Computed values

According to HSE, NaCeCuTe₃ (Cmcm, orthorhombic) has a calculated band gap of 1.1 eV.
According to HSE, Na₃CeSn₂Se₆ (C2/m, monoclinic) has a calculated band gap of 0.0 eV.
At the HSE level, BiInO3 (Pna21) shows a calculated band gap of 4.2 eV.
According to HSE, La₃SiN₃Se₂ (R3̄, rhombohedral) has a calculated band gap of 3.1 eV.